First-principles data

We ran PBEsol at r2SCAN's lattice on a substitutional silicon impurity at the aluminum site complexed with a substitutional silicon impurity at the aluminum site in θ-Al$_{2}$O$_{3}$ (space group C2/m, #12) (charge state 0, Cs symmetry) and found that its d$_{avg}$(Si–O) for the second of two defect Si atoms (2 O neighbors) is 1.754 Å and its average Si–O bond length over 2 bonds to one of the two Si atoms in the defect is 1.755 Å.
We ran HSE06 at r2SCAN's lattice on F on O's site next to Si on Hf's site in HfZrO4 (space group Pc) (polar orthorhombic phase, Hf and Zr in alternate (001) planes, charge -1, at a 4-fold site of O, C1 symmetry) and found that its interatomic distance d_Si–O from the defect Si, averaged over 2 adjacent O atoms is 1.768 Å and its d(F–Hf) at the defect is 2.121 Å.